According to r2SCAN-D4/SMD//B3LYP-D4, the H₃PO₄-assisted Si(NH₂)₃-NH₂ + H2O reaction (aqueous Si–N cleavage, silicon nitride cluster model) (1 M etchant, 3 more waters treated explicitly, associative channel) (remark: this method missed its lab check) has a ΔG of TS1 for Si-O bond formation at 25 °C with respect to the separate reactants of -4.6 kJ mol⁻¹, a Gibbs free energy of the first intermediate (adduct) relative to the separated reactants at 25 °C of -24.0 kJ mol⁻¹, a Gibbs free energy change from the separated reactants to the second intermediate, an adduct, at 25 °C of -84.0 kJ mol⁻¹ and a Gibbs energy ΔG of transition state 3 (hydrogen transfer step) with respect to infinitely separated reactants at 25 °C of -77.5 kJ mol⁻¹. At the ωB97M-V/SMD//B3LYP-D4 level, the wet chemical oxidation of the Si-Si bond in silicon (cluster model SiF₃-SiH₂SiH₃) by aqueous HO₂⁻ (explicit solvation by 3 extra waters, 1 molar etchant, oxidation in more than one elementary step) (remark: this method missed its lab check; no saddle was found, so a constrained structure stands in for it) shows a G(TS1) − G(separated reactants) for Si–O bond formation with H transfer at 25 °C of 17.4 kJ mol⁻¹. At the ωB97M-V/C-PCM//B3LYP-D4 level, the HF-mediated splitting of the Hf–O bond in the HfF₃-OSi(OH)₃ cluster model of hafnium silicate in aqueous media (1 M etchant, 3 more waters treated explicitly, bond from the metal to the incoming group forms first) (remark: this method missed its lab check; includes the metal's uptake of water; the metal may hold too few waters; forms with a further bridge, which can be much lower, were left out) shows a G(TS1) − G(separated reactants) for Hf–F bond formation with H transfer at 25 °C of -87.2 kJ mol⁻¹, a ΔG of the first intermediate (bond unbroken, new non-aqua ligand on the metal) vs. separated reactants at 25 °C of -115.5 kJ mol⁻¹, a free energy of intermediate 2, with the bond unbroken and a new non-aqua ligand on the metal centre, relative to the isolated reactants at 25 °C of -123.8 kJ mol⁻¹ and a G(TS3, Hf-O breaking) − ΣG(isolated reactants) at 25 °C of -108.6 kJ mol⁻¹. At the LC-ωPBE-D3(BJ)/SMD//B3LYP-D4 level, the aqueous oxidation of the Ge-Si bond of Ge(OH)2F-SiH3 (a cluster model of SiGe) by HO2⁻ (3 further explicit waters, etchant at 1 mol/L, multistep oxidation) (remark: this method missed its lab check; no saddle was found, so a constrained structure stands in for it) shows a ΔG of TS1 for Ge-O bond formation at 25 °C with respect to the separate reactants of 14.2 kJ mol⁻¹.